Calculated properties

Calculations on Ga substituting for W (next to 6 Se) in NbW3S2Se6 (Imm2) (1 in 6) with HSE06+D3(BJ) (remark: doubtful: it includes the strain energy of another functional's geometry) yield a ΔE_sub of 4.2 eV. With rVV10, we obtain for lutetium on the tellurium site (3-fold site) in β-arsenic(III) telluride (site fraction 1/21) a ΔE_sub of -1.2 eV. With SevenNet-l3i5 (machine-learned potential), we obtain for arsenic on the tin site in rutile tin(IV) oxide (P42/mnm) (site fraction 1/8) a ΔE_sub of 2.5 eV. With LDA, we obtain for yttrium on the tin site in Ca2SnO4 (dicalcium stannate) (Pbam) (site fraction 1/4) (remark: doubtful: it includes the strain energy of another functional's geometry) a ΔE_sub of -2.1 eV. Calculations on manganese on the iron site in ZrFe4Au intermetallic (F-43m) (site fraction 1/16) with HSE06 yield a ΔE_sub of 0.4 eV. Calculations on Cd substituting for Ga (14-fold site) in YRh4CuGa2 (P4/mmm) (1 in 8) with r²SCAN yield a ΔE_sub of 1.1 eV. With r²SCAN, we obtain for phosphorus on the oxygen site (next to 1 Mg and 3 Ti) in karrooite (magnesium dititanate) (Cmcm) (site fraction 1/30) a ΔE_sub of 8.0 eV. Calculations on La substituting for Ti in TiGaF5 (C2/c) (1 in 4) with r²SCAN (remark: doubtful: it includes the strain energy of another functional's geometry) yield a ΔE_sub of -3.5 eV. Calculations on silver on the zinc site in Al2ZnSe3Te (P1) (site fraction 1/5) with r²SCAN yield a ΔE_sub of 1.9 eV. Calculations on silver on the nickel site in strontium copper nickel phosphide (SrCuNiP2) (I-4m2) (site fraction 1/5) with MACE-MPA-0 (machine-learned potential) yield a ΔE_sub of 0.9 eV. With r²SCAN, we obtain for Ge substituting for Ga in rhombohedral LaGaO3 (R-3c) (1 in 6) a ΔE_sub of 3.0 eV. With r²SCAN, we obtain for titanium on the tin site in A15 SnMo3 (Pm-3n) (site fraction 1/8) a ΔE_sub of -0.6 eV. Calculations on chromium on the palladium site in B2 InPd (site fraction 1/16) with LDA (remark: doubtful: it includes the strain energy of another functional's geometry) yield a ΔE_sub of 2.5 eV. With PBEsol, we obtain for indium on the silicon site (site 3 of 3) in yttrium iridium silicide (Y2Ir3Si5) (C2/c) (site fraction 1/20) a ΔE_sub of 1.8 eV. With r²SCAN+rVV10, we obtain for phosphorus on the silicon site (site 2 of 4) in ordered Sn0.2Si0.8 (C2/c) (site fraction 1/24) (remark: doubtful) a ΔE_sub of 0.1 eV. Calculations on silver on the platinum site in Nb2Mn3Pt intermetallic (R-3m) (site fraction 1/4) with r²SCAN+rVV10 yield a ΔE_sub of 2.6 eV.